Simulation summary

[GGA-PBE] AlBN2 (No. 156), at 4 GPa: directional harmonic mean hole mass ⟨1/mh*⟩⁻¹ = 0.833 m_0
[DFT-LDA] Tl2As2SnS6 (No. 147), +2.4% biaxial strain in the (0001) plane (remark: doubtful): directional harmonic mean hole mass ⟨1/mh*⟩⁻¹ = 0.723 m_0
[r²SCAN] magnesium zinc oxide (Mg3ZnO4) (No. 221), +1.5% shear strain between [001] and [110] (remark: doubtful): directional harmonic mean hole mass ⟨1/mh*⟩⁻¹ = 0.945 m_0
[AM05] KScHf2O6 (Amm2): directional harmonic mean hole mass ⟨1/mh*⟩⁻¹ = 1.753 m_0
[DFT-LDA] magnesium cadmium zinc telluride (MgCd3ZnTe5) (No. 8): directional harmonic mean hole mass ⟨1/mh*⟩⁻¹ = 0.177 m_0
[optB88-vdW] scandium aluminum nitride (Sc2AlN3) (No. 71): directional harmonic mean hole mass ⟨1/mh*⟩⁻¹ = 0.405 m_0
[GGA-PBEsol] zinc mercury bromide (ZnHgBr4), sheet, +3.6% biaxial strain in its plane: directional harmonic mean hole mass ⟨1/mh*⟩⁻¹ = 0.947 m_0, ΔE vs. the undeformed cell = 13.68 meV atom⁻¹, mean in-plane 2D stress (positive = tensile) = 1.397 N/m
[rev-vdW-DF2] WMoO6 (P21/m): directional harmonic mean hole mass ⟨1/mh*⟩⁻¹ = 1.727 m_0
[GGA-PBEsol] GaAlP2 (P-4m2), -2.4% biaxial strain in the (100) plane: directional harmonic mean hole mass ⟨1/mh*⟩⁻¹ = 0.282 m_0, ΔE vs. the undeformed cell = 13.58 meV atom⁻¹, mean biaxial stress (tension positive) = -4.444 GPa
[LDA+U] manganese nickel fluoride (MnNiF4) (No. 65) (remark: not the ground state; doubtful): directional harmonic mean hole mass ⟨1/mh*⟩⁻¹ = 1.990 m_0
[GGA-PBEsol] ilmenite-type ZnGeO3, at 4.5 GPa: directional harmonic mean hole mass ⟨1/mh*⟩⁻¹ = 2.066 m_0
[GGA-PBE] GeCO4 (No. 5): directional harmonic mean hole mass ⟨1/mh*⟩⁻¹ = 3.989 m_0